DFT results

With BEEF-vdW, on RPBE's structures, we obtain for the (0001) facet of Ti3P4 (titanium phosphide) (space group R-3m) (slab: large) an adsorption energy ΔE_ads of CO calculated with the BEEF-vdW functional of -0.23 eV.
With BEEF-vdW, on RPBE's structures, we obtain for the (011) surface of Pt4GaAlGe2 (space group Pm) (slab: large) an adsorption energy ΔE_ads of CO calculated with the BEEF-vdW functional of -0.75 eV.
With BEEF-vdW, on RPBE's structures, we obtain for the (11-20) surface of Pt6AlSn5 (space group P-62m) (slab: large) an adsorption energy ΔE_ads of CO calculated with the BEEF-vdW functional of -0.71 eV.
With BEEF-vdW, on RPBE's structures, we obtain for the (210) facet of TiP2 (titanium phosphide) (space group Pnma) an adsorption energy ΔE_ads of CO calculated with the BEEF-vdW functional of -1.00 eV.
With BEEF-vdW, on RPBE's structures, we obtain for TiGeSi(010) surface (space group Cmcm) an adsorption energy ΔE_ads of CO calculated with the BEEF-vdW functional of -0.88 eV.
With BEEF-vdW, on RPBE's structures, we obtain for intermetallic Hf12Re5Os4Ag5(100) surface (space group Cmmm) (slab: large) an adsorption energy ΔE_ads of CO calculated with the BEEF-vdW functional of -0.31 eV.
Calculations on the (0001) facet of TiInB (titanium indium boride) (space group P-3m1) with BEEF-vdW, on RPBE's structures yield an adsorption energy ΔE_ads of CO calculated with the BEEF-vdW functional of -0.05 eV.
With BEEF-vdW, on RPBE's structures, we obtain for Ir3Sb3Te8(010) surface (space group Cmcm) an adsorption energy ΔE_ads of CO calculated with the BEEF-vdW functional of -0.05 eV, an adsorption energy ΔE_ads of COOH calculated with the BEEF-vdW functional of 0.26 eV and a BEEF-vdW adsorption energy difference (CO minus COOH) of -0.31 eV.
Calculations on tetragonal Nb4N3(100) surface with BEEF-vdW, on RPBE's structures yield an adsorption energy ΔE_ads of CO calculated with the BEEF-vdW functional of -2.18 eV.
Calculations on intermetallic W5Mo11(110) surface (space group Pm) with BEEF-vdW, on RPBE's structures yield an adsorption energy ΔE_ads of CO calculated with the BEEF-vdW functional of -1.84 eV.